First-principles data

| Formula | Space group | Case | Theory | Remark | Result |
|---|---|---|---|---|---|
| niobium aluminum carbide (Nb3AlC) | Cmcm | neutral aluminum-on-niobium antisite defect (Al_Nb) (15-fold site), 30-atom cell | DFT (r2SCAN) | - | largest atomic shift in the host crystal 0.105 Å |
| triclinic copper(II) tungstate | P-1 | titanium incorporated on the copper sublattice (Ti_Cu), 1 in 4 | DFT (r2SCAN) | not the ground state; doubtful: it includes the strain energy of another functional's geometry | energy of substitution -6.5 eV |
| PtSeTe | P3m1 | neutral vacancy on the selenium sublattice (V_Se) (site 2 of 4), 36-atom cell, from the pure elements | hybrid DFT (HSE06) | doubtful: it includes the strain energy of another functional's geometry | E_form 1.6 eV |
| chalcopyrite copper indium sulfide | - | selenium incorporated on the indium sublattice (Se_In), 1 in 8 | N12 | doubtful: the moment doesn't fit the electron count, so bands are partly filled on this k-mesh | M_tot per cell 0.554 μB; highest spin magnetic moment among all atomic sites 0.095 μB |
| La3Ni4Si2 | C2/m | (010) surface, 8.0 Å film | DFT-PBEsol | - | D(E) averaged from about 0.2 eV below to about 0.2 eV above E_F 0.871 states/eV per atom |
| PtNb2S6 | - | neutral S vacancy (site 1 of 3) in a sheet, 27-atom cell | DFT-PBEsol | - | D(E) averaged from about 0.4 eV below to about 0.4 eV above E_F 0.280 states/eV per atom |
| cobalt vanadium oxide (CoVO4) | C2/m | (0 0 1) surface, 5.9 Å film | HISS | doubtful | electron affinity (EA) 6.1 eV |
| wurtzite-derived Mg2SbN3 (1 0 0) | Cmc2_1 | 15.4 Å film | PBEsol+D3(BJ) | - | electron affinity (EA) 3.4 eV |